DFT results

According to r2SCAN, rhombohedral HfTaC2 (R-3m, rhombohedral) has an energy liberated by reaction with solid Al of 0.12 eV per Al atom and a first-step mass gain due to Al uptake of 31.3 %.
According to r2SCAN, hexagonal Nb2BS (P6_3/mmc, hexagonal) has an energy liberated by reaction with solid Al of 0.52 eV per Al atom and a first-step mass gain due to Al uptake of 8.8 %.
According to r2SCAN, ZrNbAl6 (P4/mmm) has an energy liberated by reaction with solid Al of 0.00 eV per Al atom and a first-step mass gain due to Al uptake of 0.0 %.